Q: What does r²SCAN give for an O atom (bonded to 1 In, 1 Ga and 2 Zn at 1.86 to 2.18 Å) in a-In–Ga–Zn–O with cation ratio In:Ga:Zn = 1:3:6 (defect-free, quenched sample 7) (remark: such values missed their lab check; a learned potential made the glass)?
A: The quadrupole coupling C_Q of ¹⁷O is 2.69 MHz and the field-gradient asymmetry η is 0.81.

Task: estimate the r²SCAN result for an O atom (bonded to 3 Ga; 2.61 Å from the defect) at interstitial H (charge -1; as H on metal; nearest metals Zn at 1.7 Å, Ga at 1.7 Å, Zn at 2.7 Å, Zn at 3.0 Å and Zn at 3.1 Å) in a-Ga-Zn-O (cation ratio Ga:Zn = 1:2) (remark: such values missed their lab check; a learned potential made the glass; usually not the lowest form at this charge).
Answer: quadrupole coupling C_Q of ¹⁷O 5.20 MHz and field-gradient asymmetry η 0.69

Q: What does LAK on r²SCAN geometries give for an O atom (bonded to 2 Ga and 2 Zn; 3.71 Å from the defect) at interstitial H (charge -1; as H on metal; nearest metals Ga at 1.6 Å, Zn at 2.2 Å, Ga at 2.5 Å, Zn at 2.9 Å and Zn at 3.0 Å) in amorphous Ga-Zn oxide (Ga:Zn = 1:1) (remark: such values missed their lab check; a learned potential made the glass; usually not the lowest form at this charge)?
A: The quadrupole coupling C_Q of ¹⁷O is 3.27 MHz.

Q: What does r²SCAN give for an O atom (bonded to 2 Ga and 2 Zn; to 1 Ga and 2 Zn without the defect; 3.75 Å from the defect) at an O vacancy holding one H (charge +1; as H on metal; the missing O was bonded to 1 In, 1 Ga and 1 Zn; nearest metals Ga at 2.1 Å, Zn at 2.1 Å, In at 2.7 Å, Ga at 2.7 Å and Zn at 3.1 Å) in a-In–Ga–Zn–O with cation ratio In:Ga:Zn = 1:4:1 (remark: such values missed their lab check; a learned potential made the glass; the sign means little, as η is near 1)?
A: The quadrupole coupling C_Q of ¹⁷O is -2.92 MHz and the field-gradient asymmetry η is 0.91.

Task: estimate the r²SCAN result for an O atom (neighbours Ga at 1.82 Å (which has 4 O), In at 2.25 Å (6 O), In at 2.31 Å (6 O), In at 2.39 Å (6 O); 2.19 Å from the defect) at an O vacancy (charge +2; the missing O was bonded to 2 In and 1 Ga; nearest metals In at 2.0 Å, In at 2.3 Å, Ga at 2.5 Å, In at 3.1 Å and In at 3.4 Å) in a-In–Ga–Zn–O with cation ratio In:Ga:Zn = 2:1:1 (remark: such values missed their lab check; a learned potential made the glass; includes a lasting rearrangement of the glass).
Answer: quadrupole coupling C_Q of ¹⁷O -3.44 MHz and field-gradient asymmetry η 0.73

Task: estimate the r²SCAN result for an O atom (bonded to 2 In and 1 Ga at 1.83 to 2.10 Å) in a-In-Ga-O (cation ratio In:Ga = 3:1) (defect-free, quenched sample 7) (remark: such values missed their lab check; a learned potential made the glass).
Answer: quadrupole coupling C_Q of ¹⁷O 5.04 MHz and field-gradient asymmetry η 0.60

Task: estimate the LAK on r²SCAN geometries result for an O atom (bonded to 2 Ga and 1 Zn; 2.62 Å from the defect) at an O vacancy holding one H (charge -1; as H on metal; the missing O was bonded to 2 Ga and 2 Zn; nearest metals Ga at 1.8 Å, Zn at 2.1 Å, Zn at 2.1 Å, Ga at 2.4 Å and Ga at 3.3 Å) in a-Ga-Zn-O (cation ratio Ga:Zn = 2:1) (remark: such values missed their lab check; a learned potential made the glass; metals trap two of the electrons; includes a lasting rearrangement of the glass).
Answer: quadrupole coupling C_Q of ¹⁷O 4.59 MHz

Task: estimate the HSE06 on r²SCAN geometries result for an O atom (bonded to 3 Ga; 3.29 Å from the defect) at an O vacancy holding one H (charge +1; as H on metal; the missing O was bonded to 1 In and 2 Ga; nearest metals Ga at 1.8 Å, In at 2.3 Å, Ga at 3.0 Å, Ga at 3.6 Å and Ga at 3.7 Å) in a-In-Ga-O (cation ratio In:Ga = 1:5) (remark: such values missed their lab check; a learned potential made the glass; includes a lasting rearrangement of the glass).
Answer: quadrupole coupling C_Q of ¹⁷O 5.90 MHz

Task: estimate the HSE06 on r²SCAN geometries result for an O atom (bonded to 2 In and 1 Ga at 1.79 to 2.08 Å) in a-In–Ga–Zn–O with cation ratio In:Ga:Zn = 3:1:1 (defect-free, quenched sample 8) (remark: such values missed their lab check; a learned potential made the glass).
Answer: quadrupole coupling C_Q of ¹⁷O 5.22 MHz

Q: What does LAK on r²SCAN geometries give for an O atom (bonded to 3 In; 3.31 Å from the defect) at an O vacancy (charge 0; the missing O was bonded to 1 In and 2 Ga; nearest metals Ga at 1.5 Å, In at 2.1 Å, Ga at 2.1 Å, In at 3.0 Å and In at 3.5 Å) in a-In-Ga-O (cation ratio In:Ga = 2:1) (remark: such values missed their lab check; a learned potential made the glass)?
A: The quadrupole coupling C_Q of ¹⁷O is 3.82 MHz.

Task: estimate the HSE06 on r²SCAN geometries result for an O atom (bonded to 1 In and 3 Zn; 2.93 Å from the defect) at an O vacancy with one H 2.6 Å away (charge -1; as H on metal; the missing O was bonded to 3 In and 1 Zn; the metals nearest to the vacant site are In at 1.8 Å, Zn at 2.3 Å, In at 2.3 Å, In at 2.6 Å and Zn at 2.8 Å) in amorphous In-Ga-Zn oxide (In:Ga:Zn = 2:1:3) (remark: such values missed their lab check; a learned potential made the glass; it may ionize in a larger cell; metals trap two of the electrons, and in HSE06 such forms are almost never as stable as charge +1; the sign means little, as η is near 1).
Answer: quadrupole coupling C_Q of ¹⁷O 2.44 MHz

Task: estimate the r²SCAN result for an O atom (bonded to 3 In and 1 Zn; 2.34 Å from the defect) at an O vacancy (charge 0; the missing O was bonded to 3 In and 1 Zn; nearest metals Zn at 1.8 Å, In at 1.8 Å, In at 2.5 Å, In at 2.7 Å and Zn at 3.8 Å) in a-In-Zn-O (cation ratio In:Zn = 2:1) (remark: such values missed their lab check; a learned potential made the glass).
Answer: quadrupole coupling C_Q of ¹⁷O -2.23 MHz and field-gradient asymmetry η 0.68

Task: estimate the LAK on r²SCAN geometries result for an O atom (bonded to 1 In and 2 Ga; 3.36 Å from the defect) at interstitial H (charge -1; as a hydroxyl; nearest metals Ga at 2.4 Å, Ga at 2.5 Å, Ga at 2.8 Å, In at 2.9 Å and In at 3.2 Å) in a-In-Ga-O (cation ratio In:Ga = 1:2) (remark: such values missed their lab check; a learned potential made the glass; metals trap two of the electrons, and in HSE06 such forms are almost never as stable as charge +1; includes a lasting rearrangement of the glass).
Answer: quadrupole coupling C_Q of ¹⁷O 4.54 MHz

Q: What does LAK on r²SCAN geometries give for an O atom (bonded to 3 In; to 2 In and 1 Zn without the defect; 3.83 Å from the defect) at interstitial H (charge -1; as a hydroxyl; nearest metals Zn at 2.4 Å, Zn at 2.4 Å, In at 2.6 Å, In at 2.7 Å and Zn at 2.7 Å) in a-In-Zn-O (cation ratio In:Zn = 1:2) (remark: such values missed their lab check; a learned potential made the glass; it may ionize in a larger cell; metals trap two of the electrons, and in HSE06 such forms are almost never as stable as charge +1; includes a lasting rearrangement of the glass)?
A: The quadrupole coupling C_Q of ¹⁷O is -5.55 MHz.

Task: estimate the HSE06 on r²SCAN geometries result for an O atom (bonded to 3 In and 1 Zn; 3.06 Å from the defect) at an O vacancy with one H 2.2 Å away (charge -1; as H on metal; the missing O was bonded to 2 In and 2 Ga; the metals nearest to the vacant site are In at 1.5 Å, Zn at 1.7 Å, In at 2.3 Å, Ga at 2.8 Å and Ga at 3.7 Å) in a-In–Ga–Zn–O with cation ratio In:Ga:Zn = 4:2:3 (remark: such values missed their lab check; a learned potential made the glass; metals trap two of the electrons, and in HSE06 such forms are almost never as stable as charge +1).
Answer: quadrupole coupling C_Q of ¹⁷O 2.12 MHz

Task: estimate the r²SCAN result for an O atom (bonded to 4 In at 2.15 to 2.26 Å) in a-In–Ga–Zn–O with cation ratio In:Ga:Zn = 5:1:3 (defect-free, quenched sample 6) (remark: such values missed their lab check; a learned potential made the glass).
Answer: quadrupole coupling C_Q of ¹⁷O -1.55 MHz and field-gradient asymmetry η 0.20